When AgIn₈ (I4/mmm, #139) is calculated with r2SCAN, the G is 5.7 GPa, the modulus of elasticity is 16.4 GPa, the ν is 0.44, the mass per unit volume is 7.60 g/cm^3, the bulk modulus is 45.5 GPa and the universal anisotropy index (5G_V/G_R + K_V/K_R − 6) is 0.52. We ran r2SCAN on Ca₂NiRuSi₂ (P-4m2, #115) and found that its R(450 nm) is 37 %, its R(550 nm) is 52 %, its R(633 nm) is 53 % and its R(650 nm) is 54 %.